Simulation summary

When the gas-phase reaction Si(NMe2)2 → Si(NMe2) + NMe2 is calculated with CCSD(T)//PBE0-D3(BJ) (remark: not checked against measurements), the ΔH_diss(298 K) of the bond is 348.5 kJ mol⁻¹.

When the gas-phase reaction SiCpMe3 → SiCpMe2 + Me is calculated with CCSD(T)//PBE0-D3(BJ), the ΔH_diss(298 K) of the bond is 383.1 kJ mol⁻¹.

When the gas-phase reaction Si(OMe)3(OiPr) → Si(OMe)2(OiPr) + OMe is calculated with r2SCAN-D4//PBE0-D3(BJ) (remark: not checked against measurements), the ΔH_diss(298 K) of the bond is 481.2 kJ mol⁻¹.

We ran r2SCAN-D4//PBE0-D3(BJ) on the gas-phase reaction MoO2Cl2(OH2) → MoO2Cl2 + H2O (remark: this method missed its lab check) and found that its ΔH_diss(298 K) of the bond is 33.0 kJ mol⁻¹.

We ran ωB97M-V//PBE0-D3(BJ) on the gas-phase reaction WF4Cl2 → WF3Cl2 + F and found that its ΔH_diss(298 K) of the bond is 409.3 kJ mol⁻¹, its reaction Gibbs energy, ΔrG, at T = 298 K and p = 1 bar is 360 kJ mol⁻¹, its reaction Gibbs energy, ΔrG, at T = 500 K and p = 1 bar is 326 kJ mol⁻¹ and its reaction Gibbs energy, ΔrG, at T = 700 K and p = 1 bar is 292 kJ mol⁻¹.

When the gas-phase reaction NbCl4(OtBu) → NbCl4 + OtBu is calculated with r2SCAN-D4//PBE0-D3(BJ) (remark: not checked against measurements), the ΔH_diss(298 K) of the bond is 333.1 kJ mol⁻¹.

When the gas-phase reaction BiMe2(hmds) → BiMe2 + hmds (hmds: bis(trimethylsilyl)amido) is calculated with r2SCAN-D4//PBE0-D3(BJ) (remark: not checked against measurements), the ΔH_diss(298 K) of the bond is 228.3 kJ mol⁻¹.

When the gas-phase reaction SnFCl3 → SnCl3 + F is calculated with PBE0-D3(BJ), the ΔH_diss(298 K) of the bond is 433.2 kJ mol⁻¹ and the reaction entropy ΔSr (298 K, 1 bar) is 141 J/(mol K).

We ran ωB97M(2)//PBE0-D3(BJ) on the gas-phase reaction InCl2(OSiH3) → InCl2 + OSiH3 (remark: not checked against measurements) and found that its ΔH_diss(298 K) of the bond is 365.4 kJ mol⁻¹.

When the gas-phase reaction SiF4(NH2Me) → SiF4 + MeNH2 is calculated with ωB97M(2)//PBE0-D3(BJ) (remark: not checked against measurements), the ΔH_diss(298 K) of the bond is 47.6 kJ mol⁻¹.

When the gas-phase reaction Y(guan)3 → Y(guan)2 + guan (guan: N,N'-diisopropyl-2-dimethylamidoguanidinato) is calculated with ωB97M-V//PBE0-D3(BJ) (remark: not checked against measurements; the functionals disagree widely), the ΔH_diss(298 K) of the bond is 519.1 kJ mol⁻¹, the reaction Gibbs energy, ΔrG, at T = 298 K and p = 1 bar is 443 kJ mol⁻¹, the reaction Gibbs energy, ΔrG, at T = 500 K and p = 1 bar is 390 kJ mol⁻¹ and the reaction Gibbs energy, ΔrG, at T = 700 K and p = 1 bar is 338 kJ mol⁻¹.

We ran ωB97M(2)//PBE0-D3(BJ) on the gas-phase reaction BiF3 → BiF2 + F (remark: not checked against measurements) and found that its ΔH_diss(298 K) of the bond is 430.4 kJ mol⁻¹.

When the gas-phase reaction Ir(iPr-amd)(cod) → Ir(iPr-amd) + cod (cod: 1,5-cyclooctadiene, iPr-amd: N,N'-diisopropylacetamidinato) is calculated with ωB97M(2)//PBE0-D3(BJ) (remark: not checked against measurements), the ΔH_diss(298 K) of the bond is 500.8 kJ mol⁻¹.

We ran ωB97M(2)//PBE0-D3(BJ) on the gas-phase reaction AgH → Ag + H (remark: not checked against measurements) and found that its ΔH_diss(298 K) of the bond is 224.3 kJ mol⁻¹.

We ran r2SCAN-D4//PBE0-D3(BJ) on the gas-phase reaction CHI3 → CI3 + H and found that its ΔH_diss(298 K) of the bond is 358.1 kJ mol⁻¹.

When the gas-phase reaction Bi(OtBu)3 → Bi(OtBu)2 + OtBu is calculated with PBE0-D3(BJ) (remark: not checked against measurements), the ΔH_diss(298 K) of the bond is 260.9 kJ mol⁻¹ and the reaction entropy ΔSr (298 K, 1 bar) is 202 J/(mol K).

When the gas-phase reaction Zr(NHtBu)(NMe2)3 → Zr(NMe2)3 + NHtBu is calculated with PBE0-D3(BJ) (remark: not checked against measurements), the ΔH_diss(298 K) of the bond is 383.1 kJ mol⁻¹ and the reaction entropy ΔSr (298 K, 1 bar) is 188 J/(mol K).

When the gas-phase reaction AuMe(NMe3) → AuMe + NMe3 is calculated with r2SCAN-D4//PBE0-D3(BJ) (remark: this method missed its lab check), the ΔH_diss(298 K) of the bond is 134.0 kJ mol⁻¹.

When the gas-phase reaction TiF4(CO) → TiF4 + CO is calculated with ωB97M-V//PBE0-D3(BJ) (remark: not checked against measurements), the ΔH_diss(298 K) of the bond is 11.0 kJ mol⁻¹, the reaction Gibbs energy, ΔrG, at T = 298 K and p = 1 bar is -24 kJ mol⁻¹, the reaction Gibbs energy, ΔrG, at T = 500 K and p = 1 bar is -49 kJ mol⁻¹ and the reaction Gibbs energy, ΔrG, at T = 700 K and p = 1 bar is -75 kJ mol⁻¹.

We ran r2SCAN-D4//PBE0-D3(BJ) on the gas-phase reaction CoCl → Co + Cl and found that its ΔH_diss(298 K) of the bond is 381.0 kJ mol⁻¹.

When the gas-phase reaction As(SiH3)Cl2 → AsCl2 + SiH3 is calculated with PBE0-D3(BJ), the ΔH_diss(298 K) of the bond is 231.4 kJ mol⁻¹ and the reaction entropy ΔSr (298 K, 1 bar) is 157 J/(mol K).

When the gas-phase reaction Ru(PhEt)(C4H6) → Ru(PhEt) + butadiene (C4H6: butadiene, PhEt: ethylbenzene) is calculated with r2SCAN-D4//PBE0-D3(BJ) (remark: not checked against measurements), the ΔH_diss(298 K) of the bond is 360.8 kJ mol⁻¹.

We ran r2SCAN-D4//PBE0-D3(BJ) on the gas-phase reaction GeCl3(OtBu) → GeCl3 + OtBu (remark: not checked against measurements) and found that its ΔH_diss(298 K) of the bond is 332.0 kJ mol⁻¹.

When the gas-phase reaction TeCl2 → TeCl + Cl is calculated with PBE0-D3(BJ) (remark: spin-orbit coupling is treated only roughly), the ΔH_diss(298 K) of the bond is 252.2 kJ mol⁻¹ and the reaction entropy ΔSr (298 K, 1 bar) is 114 J/(mol K).

When the gas-phase reaction InMe3(OMe2) → InMe3 + Me2O is calculated with PBE0-D3(BJ) (remark: this method missed its lab check), the ΔH_diss(298 K) of the bond is 45.4 kJ mol⁻¹ and the reaction entropy ΔSr (298 K, 1 bar) is 148 J/(mol K).

We ran CCSD(T)//PBE0-D3(BJ) on the gas-phase reaction In(iPr)3 → In(iPr)2 + iPr (remark: not checked against measurements) and found that its ΔH_diss(298 K) of the bond is 221.6 kJ mol⁻¹.

We ran r2SCAN-D4//PBE0-D3(BJ) on the gas-phase reaction MoF5(hmds) → MoF5 + hmds (hmds: bis(trimethylsilyl)amido) (remark: not checked against measurements) and found that its ΔH_diss(298 K) of the bond is 261.1 kJ mol⁻¹.

We ran ωB97M-V//PBE0-D3(BJ) on the gas-phase reaction Ti(NMe2)(OH)3 → Ti(NMe2)(OH)2 + OH (remark: not checked against measurements) and found that its ΔH_diss(298 K) of the bond is 431.7 kJ mol⁻¹, its reaction Gibbs energy, ΔrG, at T = 298 K and p = 1 bar is 388 kJ mol⁻¹, its reaction Gibbs energy, ΔrG, at T = 500 K and p = 1 bar is 358 kJ mol⁻¹ and its reaction Gibbs energy, ΔrG, at T = 700 K and p = 1 bar is 329 kJ mol⁻¹.

When the gas-phase reaction ZrF2Cl2 → ZrFCl2 + F is calculated with CCSD(T)//PBE0-D3(BJ) (remark: not checked against measurements), the ΔH_diss(298 K) of the bond is 633.8 kJ mol⁻¹.

When the gas-phase reaction SiH3(NCO) → SiH3 + NCO is calculated with r2SCAN-D4//PBE0-D3(BJ) (remark: not checked against measurements), the ΔH_diss(298 K) of the bond is 461.4 kJ mol⁻¹.

We ran PBE0-D3(BJ) on the gas-phase reaction W(CO)5(thf) → W(CO)5 + THF (thf: tetrahydrofuran) (remark: this method missed its lab check) and found that its ΔH_diss(298 K) of the bond is 117.4 kJ mol⁻¹ and its reaction entropy ΔSr (298 K, 1 bar) is 164 J/(mol K).

When the gas-phase reaction AlCl → Al + Cl is calculated with ωB97M(2)//PBE0-D3(BJ) (remark: not checked against measurements), the ΔH_diss(298 K) of the bond is 508.2 kJ mol⁻¹.